{"compound": "amorphous Si67B19Ba14 oxynitride with 58% N", "method": "r2SCAN+rVV10", "remark": "a learned potential made the glass", "mean bond distance [angstrom]": 2.004, "formation energy per atom (E_form) [eV atom⁻¹]": -1.83}
{"compound": "B16.5Na14.8Si12.2O56.5 glass", "method": "r2SCAN+rVV10", "remark": "a learned potential made the glass", "mean bond distance [angstrom]": 1.892, "formation energy per atom (E_form) [eV atom⁻¹]": -2.59}